{"compound": "TiNb2Ru6Al3", "space_group": "I4/mmm", "system": "neutral Ru vacancy (VRu) (next to 4 Al and 4 Nb), 24-atom cell, chemical potentials of the pure elements", "method": "revTPSS", "remark": "doubtful: it includes the strain energy of another functional's geometry", "formation energy E_f [eV]": 2.5}
{"compound": "MoIr3", "space_group": "P63/mmc", "system": "Mn substituting for Ir, 1 in 18", "method": "r²SCAN+rVV10", "electronic DOS in a window of about ±0.4 eV centered on the Fermi energy [states/eV per atom]": 0.543}
{"compound": "Ga-III", "method": "HISS", "electronic DOS in a window of about ±0.4 eV centered on the Fermi energy [states/eV per atom]": 0.335}
{"compound": "CuAlTe2", "space_group": "I-42d", "system": "Li substituting for Cu, 1 in 8", "method": "PBEsol+D3(BJ)", "remark": "doubtful: it includes the strain energy of another functional's geometry", "energy of substitution [eV]": -1.5}
{"compound": "wolframite-type MgWO4", "space_group": "P2/c", "system": "substitutional P on the O site (PO) (next to 1 W), 1/16 substitution", "method": "DFT (r2SCAN)", "total spin magnetic moment of the cell [μB]": 1, "highest spin moment of any atom [μB]": 0.364}
{"compound": "SrNiF4", "system": "(010) film, about 7 Å thick (on the ordered crystal's own axes), with H for the outermost F", "method": "vdW-DF-cx", "ionization energy [eV]": 4.9}
{"compound": "BaPdInSn2", "system": "thin (100)-oriented layer, about 10 Å thick, orientation given in the ordered crystal's axes, with aluminum in place of the outermost indium", "method": "hybrid DFT (HSE06)", "vacuum work function [eV]": 3.6}
{"compound": "Pd3Ag", "space_group": "Cmmm", "system": "neutral interstitial N (N_i), cell size N_atoms = 32", "method": "v2-sregTM", "electronic DOS in a window of about ±0.4 eV centered on the Fermi energy [states/eV per atom]": 0.934}